Computed values

At the PBE+D3(BJ) level, a neutral Va_Se center (site 4 of 4) in trigonal TaSSe in P3m1, trigonal (36-atom simulation cell) shows an average nearest-neighbor outward relaxation at the defect site of 0.204 angstrom and a max. displacement of host atoms of 0.626 angstrom.

According to WC, a film with its surfaces parallel to the (100) planes of AgIn (about 7 Å thick, orientation given in the ordered crystal's axes, with tin in place of the outermost indium) (remark: doubtful) has a DOS within ~0.2 eV of EF of 0.559 states/eV per atom.

At the PBE0@PBE level, a neutral Va_S center (site 2 of 3) in rhombohedral ordered CdS0.6Se0.4 in R3m, rhombohedral (30-atom simulation cell) shows a theoretical largest gap near EF of 2.289 eV and a theoretical energy gap between occupied and unoccupied states of 2.289 eV.

At the DFT (r2SCAN) level, monoclinic ordered PtGe0.25Si0.75 in Pm, monoclinic (remark: doubtful: it includes the strain energy of another functional's geometry) shows a ΔHf of -0.63 eV per atom.

At the DFT-PBEsol level, monoclinic NiCu in C2/m, monoclinic shows a ΔHf of 0.03 eV per atom.

At the DFT-PBEsol level, the (110) surface of zinc-blende SnC in F-43m (9.0 Å film, hydrogen-capped) shows a theoretical Eg of 1.75 eV.

According to DFT (r2SCAN), rhombohedral InGaAl4N6 in R3, rhombohedral (remark: doubtful: it includes the strain energy of another functional's geometry) has an excess enthalpy over a mechanical mixture of R3 GaAl2N3 and R3 InAl2N3 of -1.729 meV/atom.

At the PBE+D3(BJ) level, orthorhombic NbWS4 in Pmmn, orthorhombic shows a unit-cell parameter a of 3.231 angstrom, a b-axis lattice constant of 11.95 angstrom and a unit cell dimension c of 5.607 angstrom.

According to SevenNet-l3i5 (machine-learned potential), the orthorhombic IrCo2 (100) surface in Immm, orthorhombic (slab thickness = 6.4 Å) has a surface energy γ of 3.47 J m⁻².

According to vdW-DF-cx, a neutral Va_Ge center (site 2 of 3) in trigonal ordered Si0.5Ge0.375Sn0.125 in P3m1, trigonal (32-atom simulation cell) has a DOS within ~0.4 eV of EF of 0.147 states/eV per atom.

According to DFT (LDA), a neutral Va_Cd center in tetragonal MgCdHgZnTe4 in I-4, tetragonal (32-atom simulation cell) has an average nearest-neighbor outward relaxation at the defect site of -0.316 angstrom and a max. displacement of host atoms of 0.317 angstrom.

At the PET-OMat-S (machine-learned potential) level, In4As3P in Cm shows a ΔHf of -0.23 eV per atom.